At the PET-OMat-S+D3(BJ) (machine-learned potential) level, monoclinic HfSSe (No. 11) shows an enthalpy of formation of -1.52 eV/atom.
At the DFT (PBEsol) level, hexagonal Ti3Co3SiGe2 (No. 174) shows an enthalpy of formation of -0.73 eV/atom.
At the DFT-LDA level, InN (remark: doubtful: it includes the strain energy of another functional's geometry) shows an enthalpy of formation of -0.33 eV/atom. As measured, it has a formation enthalpy of -4.8 kcal/mol (298 K).
At the r²SCAN+D4 level, cubic CdO (No. 216) (remark: doubtful: it includes the strain energy of another functional's geometry) shows an enthalpy of formation of -1.19 eV/atom. Experiment gives CdO (monteponite, Fm-3m) a formation enthalpy of -258.35 kJ/mol, or -1.3388 eV/atom.
At the MACE-MPA-0 (machine-learned potential) level, monoclinic Mg3ZnCd2O6 (No. 6) shows an enthalpy of formation of -1.99 eV/atom.
According to DFT (PBEsol), H4MnO2Br2 (C2/m) (remark: not the ground state) has an enthalpy of formation of -1.00 eV/atom.
According to DFT-LDA, monoclinic Sc2InN3 (No. 12) has an enthalpy of formation of -1.73 eV/atom.
At the PET-MAD-S 1.6+D3(BJ) (machine-learned potential) level, AlGa3N4 (Cm) shows an enthalpy of formation of -0.97 eV/atom.